r²SCAN+rVV10 run on pristine Ru(0001), surface Ru atom (bonded to 9 Ru, and to 2 C of the adsorbate; 0.1 Å above the adsorbate-free surface's top heavy atom; one of 3 alike) beside intact adsorbed benzaldehyde, coverage 0.99 per nm² finished: lower end of the Ru–Ru bond-length range = 2.63 angstrom, max. Ru-Ru bond distance = 2.82 angstrom, minimum Ru–C bond distance to the adsorbed species = 2.22 angstrom, distance from Ru to its farthest bonded C neighbour in the adsorbate = 2.32 angstrom